Y₃AlN(110) [Cmcm], film thickness 13.6 Å by HSEsol → work function 2.84 eV
wolframite indium tantalate [P2/c] by PBEsol → mean electronic relative permittivity 4.936, long-wavelength refractive index (mean over directions) 2.222
Cs₂AgCl₇ [C2/m], neutral chlorine vacancy defect (2-fold site), 30-atom host supercell by mTASK → net spin moment of the cell 1.004 μB, largest spin moment on one atom 0.248 μB
CaWO4 [I41/amd], N substituting for O, 1 in 24 by PBEsol (remark: doubtful: differences from other cells or methods may come from unequal k-meshes, smearings or other settings) → largest spin moment on one atom 0.559 μB